First-principles data

According to HSE06, an O-O dimer formed by self-trapped holes (peroxide, defect charge +2) in a-In2O3 (on atoms within a few Å of an O site at the VBM, initial O–In bond lengths 2.09, 2.15 and 2.25 Å, EF at the CBM, relative to the pristine film) (remark: a learned potential made the glass; not checked against measurements, and a related check on crystals missed; one site in one model) has an E_f (q = +2) of 2.08 eV.
According to PBEsol + Boltzmann transport with a constant mean free path, ZrPtGa (space group P-62m, #189) (after r2SCAN structural relaxation) (remark: not checked against measurements) has an orbital MR (B ⊥ I, Bλ = 100 T nm, three-axis average) of 0.87 %, an orbital MR (B ⊥ I, Bλ = 1000 T nm, three-axis average) of 43 %, a three-axis-averaged longitudinal orbital magnetoresistance at Bλ = 100 T·nm of 0.61 % and a three-axis-averaged longitudinal orbital magnetoresistance at Bλ = 1000 T·nm of 24 %.
At the r²SCAN+rVV10 level, HfO2 in space group Pca2₁ (No. 29) ((011) film, εxx = εyy = 0%) shows a CN_eff(Hf) of 6.8, an average bond length of Hf of 2.132 angstrom, a CN_eff(O) of 3.4 and an average bond length of O of 2.131 angstrom.
At the ωB97M-V/SMD//B3LYP-D4 level, the aqueous cleavage of the Si-F bond of SiH3-F by acid hydrolysis with H3O⁺ (3 further explicit waters, etchant at 1 mol/L, associative path) (remark: this method missed its lab check; the change with temperature is unreliable; probably too high, as the hydronium must stay beside the bond) shows a Gibbs energy of activation at 80 °C taken as the largest increase from the reactants or any preceding minimum of 80.5 kJ/mol, a base-10 logarithm of the per-bond Eyring rate in s⁻¹ at 80 °C and an etchant concentration of 1 mol L⁻¹ of 1.0, a Gibbs energy of activation at 160 °C taken as the largest increase from the reactants or any preceding minimum of 92.7 kJ/mol and a base-10 logarithm of the per-bond Eyring rate in s⁻¹ at 160 °C and an etchant concentration of 1 mol L⁻¹ of 1.8.
At the rev-vdW-DF2 level, the BH3* + F* → BH2* + HF* step on the (110) surface of Mo shows a transition-state B–H bond length for the bond being broken of 1.82 angstrom, a H···F distance in the TS geometry (bond making) of 1.23 angstrom, a modulus of the imaginary harmonic frequency of the transition structure on a rigid slab of 1114 1/cm, a q_Bader(ads) at the TS of -1.10 e and a zero-point vibrational energy correction to the forward reaction barrier of -0.17 eV.
According to r2SCAN, Zn/Zr co-doped rocksalt AlN with 25% Zn and 25% Zr on the cation sites (0 GPa, Al24Zn12Zr12N48 quasirandom supercell, single configuration) (remark: the same calculation in HSE06 missed its lab check) has a calculated bandgap (counting any defect levels) of 1.7 eV.
According to ωB97M-V/SMD//B3LYP-D4, the aqueous cleavage of the Si-N bond of Si(OSi(OH)3)(OH)2-NHSiH3 (a cluster model of nitride with silica on it) by HF with H3O⁺ (3 additional explicit water molecules, 1 M preassociated etchant, associative pathway) (remark: this method missed its lab check; ωB97M-V's Si-N barriers are far below those from measured etch rates) has a Gibbs energy of activation at 25 °C taken as the largest increase from the reactants or any preceding minimum of 26.6 kJ/mol and a log10 of the reaction rate per bond in 1/s from the Eyring equation at 25 °C with the preassociated etchant complex at 1 M of 8.1.
According to transition-state theory on HSE06-D3(BJ)//r²SCAN+rVV10, the reaction Hf(NMe2)4 → Hf(NMe2)3* + NMe2* (Hf(NMe2)4 = tetrakis(dimethylamido)hafnium) at a full inhibitor layer of ethanol (bound by EtOH + OH* → C2H5O* + H2O; 3.4 per nm²), less one molecule per cell, on amorphous MoO3 with 4.1 × 10¹⁴ OH/cm² (model of Mo native oxide) (1.46 nm² surface unit cell, gas-phase pressure of 10 Pa) (remark: not checked against measurements; a structure isn't fully relaxed; from a constrained structure, not a true saddle; one patch of a glass that a learned potential made; with estimated vibrations) has a common logarithm of the forward reaction rate coefficient (per second, from the adsorbed state) at 250 °C of 3.5.
According to RPBE on rev-vdW-DF2 geometries, Rh adatom on free-standing O-doped 1H-TaS2 monolayer (one upper-face S replaced by O) (remark: the same calculation in r2SCAN+rVV10 missed its lab check) has a binding strength at the deepest site, measured from the isolated atom (positive if bound) of 4.43 eV, an energy at the top of the pass-through barrier, relative to the atom far from the sheet of -1.06 eV, an energy of the lowest-energy site referenced to the adatom on the pristine sheet of -0.93 eV and an energy change from an adatom on the pristine sheet to the transition state for crossing the sheet of 2.44 eV.
According to r²SCAN+rVV10, a shorted TiN/KNbO3/TiN ferroelectric capacitor (tetragonal P4mm film, all layers (001)-oriented) (17 cation planes thick, ending in NbO2, rock-salt TiN strained to fit the film, abrupt single-domain model) (remark: not checked against measurements; the electrode is strained by up to 6.0%) has a mid-film ε⊥ (vs. bulk clamped to the film's in-plane lattice) of -0.4 %.
According to transition-state theory on rev-vdW-DF2//r²SCAN+rVV10, the reaction [C2H5O]* + MoCl5 → Cl* + [C2H5O]MoCl4 at a full inhibitor layer of ethanol (bound by EtOH → C2H5O* + ½ H2; 6.7 per nm²) on bare (110) face of tungsten (1.48 nm² surface unit cell, gas-phase pressure of 10 Pa) (remark: not checked against measurements; a lower path may exist; each molecule is taken to wait as the bound ion; from a constrained structure, not a true saddle; the adsorbed precursor is ionized, so this holds only at about one per cell; with estimated vibrations) has an Arrhenius Ea of the reaction from the adsorbed state at 400 °C of 1.75 eV and a common logarithm of the forward reaction rate coefficient (per second, from the adsorbed state) at 400 °C of -1.7.
According to CCSD(T)//ωB97X-D3(BJ), gaseous CH3Cl (name: chloromethane) has a vertical ionization energy of 11.35 eV and an IE_ad of 11.21 eV.